crystal; system; method; remark; onset of the O K-edge absorption (where the cross-section reaches 0.25 Mb) [eV]; centroid of the O K-edge absorption (over 528 to 548 eV) [eV]; peak energy of the O K-edge absorption (the only peak) [eV]
amorphous form of InGaZnO₄; "O atom (of a hydroxyl; neighbours Zn at 2.05 Å (which has 4 O), Zn at 2.09 Å (5 O), In at 2.28 Å (6 O); H at 0.971 Å; 0.97 Å from the defect) at interstitial H (charge +1; as a hydroxyl; nearest metals Zn at 2.3 Å, Zn at 2.3 Å, Zn at 2.5 Å, In at 2.6 Å and Ga at 2.9 Å), 1 eV broadening applied, energy calibrant: measured ZnO peak"; r2SCAN with half a core hole; "such values missed their lab check; a learned potential made the glass"; 533.89; 539.80; 537.0